RPBE gives monoclinic CuPd5Se8 (C2/m) (slab: large) a ΔE_OH* − ΔE_OOH* calculated with RPBE of -3.24 eV.